With r2SCAN molecular dynamics, we obtain for one impact of a neutral 35 eV Ar atom on bare W(110) slab (incident along the normal, on a line that passes 0.87 Å from W at the top and 0.84 Å from W 2.1 Å below the top, slab at 0 K, at the moment of the greatest force on the projectile) (remark: one trajectory, not a mean) an instantaneous force on the projectile of 75.0 eV/Å, a projectile–nearest W distance of 1.52 Å, a projectile depth below the topmost host atom (negative if above) of -1.12 Å and a projectile kinetic energy of 10.61 eV. With r2SCAN molecular dynamics, we obtain for one impact of a neutral 35 eV Ar atom on clean Si(100) surface with the p(2×2) buckled-dimer reconstruction (incident along the normal, aimed at a point 0.1 Å from the highest Si atom, on a line that passes 0.10 Å from Si at the top and 1.82 Å from Si 1.4 Å below the top, slab at 0 K, at the moment of the greatest force on the projectile) (remark: one trajectory, not a mean) an instantaneous force on the projectile of 52.9 eV/Å, a projectile–nearest Si distance of 1.44 Å, a projectile depth below the topmost host atom (negative if above) of -1.19 Å and a projectile kinetic energy of 13.99 eV. With r2SCAN molecular dynamics, we obtain for one impact of a neutral 14.3 eV Xe atom on bare Pt(111) (incident at 45° from the normal, on a line that passes 1.31 Å from Pt at the top and 1.61 Å from Pt at the top, slab at 0 K, at the moment of the greatest force on the projectile) (remark: one trajectory, not a mean) an instantaneous force on the projectile of 17.2 eV/Å, a projectile–nearest Pt distance of 2.08 Å, a projectile depth below the topmost host atom (negative if above) of -1.55 Å and a projectile kinetic energy of 7.25 eV. With r2SCAN molecular dynamics, we obtain for one impact of a neutral 50 eV Ar atom on amorphous SiO2 with 1.4 free OH per nm² (incident at 30° from the normal, on a line that passes 1.84 Å from O 1.0 Å below the top and 1.53 Å from O 2.8 Å below the top, slab at 0 K, at the moment of the greatest force on the projectile) (remark: one trajectory, not a mean; a learned potential made the glass) an instantaneous force on the projectile of 25.8 eV/Å, a projectile–nearest O distance of 1.63 Å and a projectile kinetic energy of 13.27 eV.